{"compound": "Pb-alloyed RP Sr4Ti3O10 (2 Sr → Pb per 2 f.u.)", "system": "lowest arrangement found, stress-free, space group P-1", "method": "r2SCAN+rVV10", "remark": "not checked against measurements", "effective CN of Sr atoms": 10.5, "largest deviation of Sr from its ideal lattice site [angstrom]": 0.06, "⟨Ti–X⟩ bond length [angstrom]": 1.951, "shortest bond distance involving titanium [angstrom]": 1.851, "effective CN of Ti atoms": 5.9, "largest deviation of Ti from its ideal lattice site [angstrom]": 0.03}
{"compound": "amorphous In-Ga oxide (In:Ga = 3:1)", "system": "In atom (neighbours O at 2.07, 2.11, 2.14 and 2.34 Å; H at 1.73 Å; nearest metal In at 3.45 Å; 1.73 Å from the defect) at interstitial H (charge -1; as H on metal; nearest metals In at 1.7 Å, In at 2.0 Å, In at 3.0 Å, In at 3.3 Å and In at 3.4 Å)", "method": "r2SCAN ΔSCF", "remark": "not checked against measurements; a learned potential made the glass; usually not the lowest form at this charge; without the cell's charged background, about 0.2 eV higher per unit of positive charge", "indium 3d core-level binding energy minus its mean value in the film without defects [eV]": -0.18}
{"compound": "Ru occupying Si sites at the coincidence-lattice interface of tetragonal MoSi2(110) against Ta-terminated TaN(0001) (WC structure)", "system": "substituting on the most compressed Si site, one solute atom per 0.71 nm², matched at 4:9 surface cells, rotated by 0.1°, TaN strained by 2.8% and 2.5%", "method": "DFT (r2SCAN)", "remark": "not checked against measurements; an idealized interface, with no sites tried inside the TaN; may not be fully relaxed", "segregation energy relative to a substitutional site in bulk MoSi2 (negative = favorable segregation) [eV]": -0.54}
{"compound": "GaN", "space_group": "#186", "system": "Ga primary knock-on atom (PKA), wurtzite structure, bonded to 4 N, 192-atom cell at 0 K, kicked along [-0.7 1 -0.3 0.12], 50° from pointing at a bonded neighbour, on a line that passes 0.8 Å from the Ga atom 3.1 Å ahead", "method": "r2SCAN molecular dynamics", "remark": "not checked against measurements; from the kinematics of one head-on collision with a free atom", "minimum incident H ion energy to transfer the threshold displacement energy (any surviving defect) [eV]": 609, "minimum incident He ion energy to transfer the threshold displacement energy (any surviving defect) [eV]": 167, "minimum incident B ion energy to transfer the threshold displacement energy (any surviving defect) [eV]": 73.6, "minimum incident F ion energy to transfer the threshold displacement energy (any surviving defect) [eV]": 50.8, "minimum incident Ar ion energy to transfer the threshold displacement energy (any surviving defect) [eV]": 36.9, "minimum incident As ion energy to transfer the threshold displacement energy (any surviving defect) [eV]": 34.2}
{"compound": "CdMg3Te4", "space_group": "#215", "system": "Ag at the Mg position, an ordered alloy", "method": "hybrid DFT (HSE06)", "0–0 transition energy for electron capture starting from charge state 0 [eV]": 2.20, "lattice relaxation energy for electron capture by the 0 charge state [eV]": 0.22, "mean phonon energy ħω for electron capture at q = 0 [meV]": 21, "lower bound to the Huang-Rhys S factor for electron capture at a centre in charge state 0": 10.5, "classical barrier for electron capture by multiphonon emission at a center of charge 0 [eV]": 4.54, "Eem (radiative e⁻ capture, initial charge 0) [eV]": 1.99}
{"compound": "O vacancy–NH complex near the amorphous SiO2/amorphous InGaZnO4 interface (model 2)", "system": "2.3 Å into the amorphous InGaZnO4 from interface 1", "method": "HISS", "remark": "one site in one model; a metastable level in HSE06; the glass itself may hold the carrier; the passivant doesn't stay bonded at the defect; the defect moves or rebonds away from this site; includes a wider rearrangement of the stack; an unsure charge correction; the same calculation in HSE06 missed its lab check", "+5/+4 trap level above the valence band edge of amorphous InGaZnO4 [eV]": 2.58}
{"compound": "AlN", "space_group": "#186", "system": "yttrium on the aluminum site at the undissociated basal-plane screw dislocation, Burgers vector 1/3⟨11-20⟩, line along ⟨11-20⟩, core structure: shuffle set, in the middle of a six-membered ring, one defect per 12.4 Å of line", "method": "DFT (r2SCAN)", "nearest-neighbor distance of Y in bulk, q = 0 [angstrom]": 2.16, "q_Löwdin(Y), bulk, defect charge 0 [e]": 1.02, "relaxation volume in the bulk, charge state 0 [Å3]": 12.8}
{"compound": "bare w-ZnO(10-10)", "system": "Zr atom (in C6H18N3Zr; bonded to 3 N, and to 2 O of the surface) of the adsorbed product of the step Zr(NMe2)4 → Zr(NMe2)3* + NMe2*, coverage 0.75 per nm²", "method": "PBEsol ΔSCF on r2SCAN+rVV10 geometries", "remark": "its lab check passed, but had no case like this; its calibration, in a metal, may not carry over; the product may have lower forms; less sure for a transition metal in a compound", "Zr 3d5/2 core-level binding energy (CLBE, from the surface's pre-adsorption vacuum level, aligned to one measured peak) [eV]": 186.21}